Within PET-OMat-S (machine-learned potential), WRhPt (space group I4mm) (remark: without LO-TO splitting) is found to have a highest-frequency Γ mode without LO–TO splitting of 215 1/cm.
Mg2Sc2Co (space group I4/mmm) was studied in DFT (PBEsol) (remark: without LO-TO splitting), where its highest-frequency Γ mode without LO–TO splitting equals 271 1/cm.